Computed values

We ran OFR2 on Be3Cd12AsSe14 [I-4, tetragonal] (remark: doubtful: the moment doesn't fit the electron count, so bands are partly filled on this k-mesh) and found that its largest atomic spin magnetic moment is 0.183 μ_B.

We ran TASK on a neutral Fe-on-Pt antisite defect in Zr2FePtSb2 [I-42d, tetragonal] (24-atom supercell) and found that its largest atomic spin magnetic moment is 2.167 μ_B.